Calculated properties

AcLaO2Te [I4mm] / r2SCAN meta-GGA / dE_g/dP: 18.9 meV/GPa / calculated hydrostatic deformation potential of the gap (dE_g/dlnV): -1.27 eV / calculated volume deformation potential of the minimum direct band gap: -1.08 eV / incompressibility K: 67.3 GPa
cerium iridium hydride (CeIrH3) [Cmcm] / r2SCAN meta-GGA / 400–700 nm absorption cross section per volume of a sphere in water in the small-particle limit: 18 μm²/μm³ / 700–1350 nm absorption cross section per volume of a sphere in water in the small-particle limit: 3.4 μm²/μm³
intermetallic Mg2Pd6Au [P42/mnm] / r2SCAN meta-GGA / magnesium electric field gradient (Vzz): 0.23 ×10²¹ V/m² / EFG asymmetry (Mg): 0.98 / Mg quadrupolar coupling magnitude: 1.11 MHz / highest nuclear quadrupole resonance frequency of magnesium: 0.294 MHz
copper nickel manganese selenide (CuNiMn4Se8) [F-43m] / r2SCAN meta-GGA / copper electric field gradient (Vzz): 0.00 ×10²¹ V/m² / nickel electric field gradient (Vzz): 0.00 ×10²¹ V/m² / manganese electric field gradient (Vzz): -0.02 ×10²¹ V/m²
cesium indium plutonium bromide (Cs2InPuBr6) [P21/c] / r2SCAN+U / closest Pu–Br contact distance: 2.87 Å / closest In–Br contact distance: 3.21 Å / closest Cs–Br contact distance: 3.65 Å
NaTlSrF6 [P-31c] / r2SCAN + spin-orbit coupling / spin-orbit-induced spin splitting in the valence band: 0.00 meV / α (VB spin splitting): 0.00 eV Å / conduction-band spin splitting: 0.00 meV / spin-splitting strength α in the conduction band: 0.00 eV Å
manganese gallium germanide (Mn2GaGe) [I4mm] / r2SCAN meta-GGA / net spin moment: 0.01 μB per atom
intermetallic Y3NiPt2Sn3 [P-62m] / r2SCAN meta-GGA / bulk modulus: 112 GPa
Mg6AuSn [P4/mmm] / r2SCAN meta-GGA / DOS at the Fermi level: 0.32 per eV per atom
AgPu4O12 [C2/m] / r2SCAN meta-GGA / closest Pu–O contact distance: 1.84 Å / closest Ag–O contact distance: 2.19 Å
LiVPt6 [P4/mmm] / r2SCAN meta-GGA / calculated band gap with SOC: 0.00 eV
cobalt silicide (Co3Si) [P63/mmc] / r2SCAN meta-GGA / width of the hyperbolic region: 0.00 eV / mean ε2 over 800–2500 nm (interband only, no Drude term): 45
Mn3Sn(PO4)4 [Pm] / r2SCAN+U / closest P–O contact distance: 1.50 Å / closest Mn–O contact distance: 1.87 Å / closest Sn–O contact distance: 2.00 Å
intermetallic Sc3TiGa12 [P4/mmm] / r2SCAN meta-GGA / calculated band-gap energy: 0.00 eV
intermetallic Sr3Ag4Zn4 [Immm] / r2SCAN meta-GGA / volume per atom: 24.1 Å³ per atom
manganese vanadium oxide (MnV4O12) [P1] / r2SCAN+U / dE_g/dP: 14.3 meV/GPa / calculated hydrostatic deformation potential of the gap (dE_g/dlnV): -1.26 eV / volume scaling exponent of the magnetic moment: 0.26 / incompressibility K: 87.7 GPa
cesium neptunium ruthenium sulfide (CsNpRuS3) [P21/m] / r2SCAN+rVV10 / net spin moment: 0.00 μB per atom
Sr2Ge2Bi [Cmmm] / r2SCAN+rVV10 / wavelength at the reflectance minimum: 670 nm / dip reflectivity R_dip: 35 %
barium tin iodide (Ba3SnI8) [C222] / r2SCAN+rVV10 / closest Sn–I contact distance: 3.19 Å / closest Ba–I contact distance: 3.37 Å
intermetallic FePd9In2 [P4/mmm] / r2SCAN meta-GGA / ΔEf: -0.37 eV per atom
titanium oxide (Ti6O7) [P-1] / r2SCAN+U / net spin moment: 0.00 μB per atom
intermetallic Ca2PtAu3Ga4 [P-4m2] / r2SCAN meta-GGA / width of the hyperbolic region: 0.00 eV / mean ε2 over 800–2500 nm (interband only, no Drude term): 46
BaCuO4 [P-1] / r2SCAN meta-GGA / modulus of rigidity: 17.6 GPa / Young modulus: 47.1 GPa / lateral contraction ratio ν: 0.34 / mass per unit volume: 4.91 g/cm3 / incompressibility K: 44.8 GPa / AU: 3.6
ordered Sr0.5Ca0.5CuO2 [I4/mmm] / r2SCAN+U / mean Bader effective charge QB of Sr: 1.57 e / mean Bader effective charge QB of Ca: 1.59 e / mean Bader effective charge QB of Cu: 1.01 e / mean Bader effective charge QB of O: -1.30 e